DFT results

When orthorhombic Cu3Sn (Pmmn) (D0a structure, axes b < c < a, in tension along [100], other stresses relaxed) is calculated with r²SCAN, the length of the most stretched Cu–Cu bond at 0% tensile strain is 2.769 angstrom, the length of the most stretched Cu–Cu bond at 1% tensile strain is 2.802 angstrom, the length of the most stretched Cu–Cu bond at 2.5% tensile strain is 2.853 angstrom, the length of the most stretched Cu–Cu bond at 5% tensile strain is 2.938 angstrom, the length of the most stretched Cu–Cu bond at 7.5% tensile strain is 3.035 angstrom and the length of the most stretched Cu–Cu bond at 8.8% tensile strain is 3.078 angstrom.

We ran r²SCAN on cubic CuPd (Pm-3m) (in shear on (110) along [1-11], other stresses relaxed) and found that its Cu–Cu distance for the most elongated Cu–Cu neighbor pair under 0% shear strain is 2.980 angstrom, its Cu–Cu distance for the most elongated Cu–Cu neighbor pair under 1.4% shear strain is 3.003 angstrom and its Cu–Cu distance for the most elongated Cu–Cu neighbor pair under 3.5% shear strain is 3.043 angstrom.